Q: What does HSE06+SOC give for holes in AgMg2AlSe4 (I-42m)?
A: The highest power factor normalised by the relaxation time at room temperature is 25 ×10¹⁰ W/(m K² s), the highest power factor normalised by the relaxation time at 600 K is 33 ×10¹⁰ W/(m K² s) and the highest power factor normalised by the relaxation time at 900 K is 36 ×10¹⁰ W/(m K² s).